formula & symmetry & theory & electron effective mass [m0] \\
\hline
C13H19F2NO5 & P-1 & r2SCAN+rVV10 & 4.60 \\
CsCuH2 & R-3m, rhombohedral & r2SCAN & 0.87 \\
GdBi3O4Br4 & P4mm, tetragonal & r2SCAN+rVV10 & 0.39 \\
C2H3O3PPb & R-3, rhombohedral & r2SCAN+rVV10 & 9.30 \\
CrMoO4Cl & C2/m, monoclinic & r2SCAN+U & 7.40 \\
C12H13ClN2OS & P-1, triclinic & r2SCAN+rVV10 & 14.00 \\
GdMoO4Cl & C2/m & r2SCAN & 1.60 \\
TlH2SCl & Pmma, orthorhombic & r2SCAN+rVV10 & 0.36 \\
BaIn2P2 & R-3m & r2SCAN+rVV10 & 0.21 \\
ZnScInTe3 & Pnma, orthorhombic & r2SCAN+rVV10 & 0.60 \\
ScGaS2 & P6_3/mmc, hexagonal & r2SCAN & 0.93 \\
RbK(OH)Cl & P2_1/m, monoclinic & r2SCAN & 0.46 \\
C16H28Co2N2O22P4 & P-1, triclinic & r2SCAN+rVV10 & 6.60 \\
SmBiO2Br2 & P4mm, tetragonal & r2SCAN+rVV10 & 0.30 \\
Bi2TeS5 & Cmcm, orthorhombic & r2SCAN+rVV10 & 0.15 \\
RbPrHgTe3 & Cmcm, orthorhombic & r2SCAN+rVV10 & 0.27 \\
SrCuScTeS2 & Cmcm, orthorhombic & r2SCAN & 0.93 \\
Cs3Cd2InBr8 & P-3m1, trigonal & r2SCAN+rVV10 & 0.50 \\
(HBr)2(Se2Br2) & P1, triclinic & r2SCAN+rVV10 & 0.76 \\
Tl2TaBr4Cl2 & C2/m, monoclinic & r2SCAN+rVV10 & 5.00 \\
Ba3TiSn2O9 & P-3m1, trigonal & r2SCAN & 0.69 \\
Mg3Si6P8 & P4332 & r2SCAN & 2.10 \\
LiAgTcCl6 & P-31c, trigonal & r2SCAN & 8.00 \\
Ba3SrSn2O6 & P-3m1, trigonal & r2SCAN & 0.65 \\